r²SCAN predicts that IrV6Si [F4_132] has a bulk modulus of 231 GPa.
r2SCAN+rVV10 predicts that Cd8SbAsP2I4 [P1] has a bulk modulus of 31 GPa.